When trigonal Sn7Ge4Pb (space group #156) is calculated with PBEsol, the mean atomic volume is 31.0 Å3/atom.
We ran r2SCAN on TiNb15 (space group Pm-3m) (+2.4% biaxial strain in the (110) plane) and found that its mean atomic volume is 18.1 Å3/atom.
When monoclinic C4H9NO4Te (space group #7) is calculated with HSE06+D3, the mean atomic volume is 10.4 Å3/atom.
When trigonal Hf4SnS9Se (space group #156) is calculated with rev-vdW-DF2, the mean atomic volume is 22.4 Å3/atom.